Computed values

compound, symmetry, case, method, remark, electron affinity [eV], experimental value
rocksalt calcium oxide(001) surface, -, 14.3 Å thick film, DFT (PBEsol), -, 1.0, CaO (Fm-3m): electron affinity = 0.8 eV (approximate)
rocksalt tin telluride(001) surface, -, 12.6 Å thick film, HSE06 hybrid DFT, "doubtful: the k-points may have missed a band edge, or a crossing of bands", 3.4, "SnTe (cubic, Fm-3m): electron affinity = 4.5 eV (298 K)"
CsPbBr3 (cesium lead bromide), "I4/mcm, No. 140", "(100) face, 4.1 Å thick film", PBE+D3, -, 3.8, -
indium aluminum oxide (InAlO3), "R3c, No. 161", "(11-20) face, 7.7 Å thick film", DFT (PBE), -, 4.7, -
tetragonal yttrium oxychloride(100) surface, "P4/nmm, No. 129", 3.9 Å thick film, DFT (PBE), -, 2.3, -
Y2HfGeO7(010) surface, "Cm, No. 8", 13.9 Å thick film, DFT (PBEsol), -, 2.0, -
HfSSe, P3m1, "sheet, 5 layers", DFT (PBE), doubtful, 5.5, -
In3NAs2(11-20) surface, "P3m1, No. 156", 6.0 Å thick film, r2SCAN+D3(BJ), -, 4.5, -
YSc2InAlN5(010) surface, "Imm2, No. 44", 9.2 Å thick film, HSE06 hybrid DFT, -, 2.3, -
rutile tin dioxide(100) surface, -, 4.8 Å thick film, DFT (PBEsol), -, 6.3, "SnO2 (rutile, P42/mnm): electron affinity = 4.5 eV (approximate, from conduction band minimum versus vacuum)"
rocksalt strontium sulfide(001) surface, "Fm-3m, No. 225", 14.9 Å thick film, r2SCAN meta-GGA, -, 1.9, -
diamond cubic silicon(001) surface, "Fd-3m, No. 227", "film thickness: 21.7 Å, termination: H", HSE06@PBE, -, 3.7, -
baddeleyite titanium dioxide(001) surface, -, 10.0 Å thick film, HSE06 hybrid DFT, -, 4.4, "TiO2 (rutile, P42/mnm): electron affinity = 4 eV (single crystal, vacuum-reduced n-type, derived using Au work function 4.9 eV, Au Schottky barrier height)"
Sb4AsTe4Br, "Cm, No. 8", "isolated sheet, 1 ML", HSE06 hybrid DFT, doubtful, 4.5, -
potassium mercury antimonide (KHgSb), "P63/mmc, No. 194", "(11-20) face, 7.2 Å thick film", DFT (PBEsol), -, 3.6, -
CdCl2-type cadmium bromide, -, "isolated sheet, 2 layers thick", MS2, -, 3.8, -
AlTaN2O, Cc, "(010) surface, 9.2 Å film", DFT (PBE), -, 3.7, -
α-cesium chloride(110) surface, "Pm-3m, No. 221", 17.3 Å thick film, DFT (PBEsol), -, 0.9, -
rutile hafnium oxide(001) surface, "P42/mnm, No. 136", 4.8 Å thick film, DFT (PBEsol), -, 2.2, HfO2 (phase not stated): electron affinity = 2.5 eV
CsSrBr3, Pnma, "(001) surface, 8.1 Å film", revPBE+D3(BJ), -, 2.0, -
rock-salt BaSe, Fm-3m, "(110) surface, 18.9 Å film", DFT (PBE), -, 2.3, "BaSe (cubic, Fm-3m): electron affinity = 0.95 eV (298 K)"
ordered HgS0.5Se0.5(11-20) surface, "P3m1, No. 156", 8.5 Å thick film, revTPSS, -, 4.6, -
Y2O3 (yttrium oxide), "R-3c, No. 167", "(0001) face, 10.0 Å thick film", DFT-LDA, -, 1.4, Y2O3 (Ia-3): electron affinity = 1.84 eV
Li3As (lithium arsenide), "P6/mmm, No. 191", "(11-20) face, 11.3 Å thick film", DFT (PBE), -, 3.1, -